BEEF-vdW run on GaS (gallium(II) sulfide) (No. 166), +2.25% shear strain between [11-20] and [0001] finished: energy relative to the unstrained cell = 0.077 meV/atom, shear stress = 0.033 GPa
MACE-MPA-0 (machine-learned potential) run on 2H beta-CuCNS, -0.5% biaxial strain in the (10-10) plane finished: energy relative to the unstrained cell = 0.320 meV/atom, mean in-plane stress, positive in tension = -0.574 GPa
DFT (r2SCAN) run on Si6CSn2Ge3 (C2), -0.8% biaxial strain in the (001) plane finished: energy relative to the unstrained cell = 1.507 meV/atom, mean in-plane stress, positive in tension = -1.481 GPa
OFR2 run on TlHfS2Cl (No. 11), +3% uniaxial strain along [010] finished: energy relative to the unstrained cell = 5.777 meV/atom, uniaxial stress, positive in tension = 2.411 GPa
MACE-MPA-0 (machine-learned potential) run on TiP-type ZrAs (P63/mmc), +1.8% shear strain between [11-20] and [0001] finished: energy relative to the unstrained cell = 2.405 meV/atom, shear stress = 2.086 GPa
DFT (PBEsol) run on 2H-YCuO2, +1% biaxial strain in the (0001) plane finished: energy relative to the unstrained cell = 1.805 meV/atom, mean in-plane stress, positive in tension = 1.902 GPa
mBEEF run on scandium gallium aluminum nitride ScGaAl2N4 (No. 25), +2% biaxial strain in the (001) plane finished: energy relative to the unstrained cell = 5.887 meV/atom, mean in-plane stress, positive in tension = 4.500 GPa
DFT (r2SCAN) run on Ag2BiAsO6 (C2), +2.4% uniaxial strain along [100], other dimensions held finished: energy relative to the unstrained cell = 5.189 meV/atom, uniaxial stress, positive in tension = 4.936 GPa
DFT (PBEsol) run on InAl3P2Sb2 (No. 160), +1.5% biaxial strain in the (0001) plane, other dimensions held finished: energy relative to the unstrained cell = 5.229 meV/atom, mean in-plane stress, positive in tension = 2.104 GPa
DFT (r2SCAN) run on TiSiC2 (No. 115), +0.8% uniaxial strain along [100] finished: energy relative to the unstrained cell = 0.702 meV/atom, uniaxial stress, positive in tension = 2.455 GPa
DFT (PBEsol) run on Zn3CdO2S2 (No. 5), +2% biaxial strain in the (001) plane finished: energy relative to the unstrained cell = 4.306 meV/atom, mean in-plane stress, positive in tension = 2.131 GPa
MACE-MPA-0 (machine-learned potential) run on PtPdNi2Si2 (P4mm), -1.6% uniaxial strain along [001] finished: energy relative to the unstrained cell = 2.181 meV/atom, uniaxial stress, positive in tension = -3.390 GPa